Compound, Case, Theory, Remark, Ti-N bond length (min) [Å], Maximum Ti–N bond length [Å], Length of the shortest titanium–oxygen bond to the adsorbate [Å], Longest Ti–O bond length to the adsorbate [Å]
"bare TiN(111), ending in Ti", "surface Ti atom (bonded to 3 N, and to 2 O of the adsorbate; 0.1 Å above the adsorbate-free surface's top heavy atom) beside reacted RuO4 (split into Ru (on Ti) and 4 × O (on Ti)), coverage 1.08 per nm²", r2SCAN+rVV10, other products may be lower, 2.07, 2.16, 1.97, 1.98